Simulation summary

With PBEsol ΔSCF on r2SCAN+rVV10 geometries, we obtain for a Hf atom (bonded to 4 I, and to 2 O of the surface) of intact adsorbed HfI4 on clean monoclinic HfO2(-111) slab (coverage 0.76 per nm²) (remark: not checked against measurements; less sure for a transition metal in a compound) a core-level Hf 4f7/2 binding-energy shift (relative to Hf bonded to 4 I in gaseous HfI4) of -1.44 eV.